Computed values

## Si(100)-2×1 fully covered by F-Si-Si-F dimers, recoil ejection of F from the surface, kick 50° from the outward normal at a random open azimuth to the F atom, which has 1 F-Si bond to the surface and is outermost, 1.18 nm² cell at 0 K, one trajectory after a recoil of 9.212 eV
r²SCAN molecular dynamics results
height gained by the fluorine atom after 9.76 fs: 0.54 Å
height gained by the fluorine atom after 22.88 fs: 1.02 Å
height gained by the fluorine atom after 44.21 fs: 1.53 Å
height gained by the fluorine atom after 64.37 fs: 2.04 Å
height gained by the fluorine atom after 83.08 fs: 2.51 Å